compound  symmetry  theory  log moment slope with log volume  hydrostatic bulk modulus [GPa]
cubic Ni₂₀Mn₃P₆  Fm3̄m, cubic  DFT-r2SCAN  0.18  199